Calculated properties

compound; space group; functional; V/N [Å³/atom]
Li3PS2Se2; P-421m; GGA-PBE; 21.7
Ga3NAs2; P3m1; DFT-LDA; 18.3